r²SCAN predicts that rhombohedral Al4C3 (R-3m) (carriers: electrons, per-atom: 0.05) has a r2SCAN superconducting Tc for n-type doping of 0.05 electrons/atom of 5.9 K, a Tc (anisotropic, r2SCAN, 0.05 e⁻/atom doping) of 5.5 K, an e-ph coupling parameter for 0.05 excess electrons per atom using the r²SCAN functional of 0.53 and an Allen-Dynes logarithmic average frequency ωln for n-type doping of 0.05 carriers per atom, calculated with r2SCAN of 36.2 meV.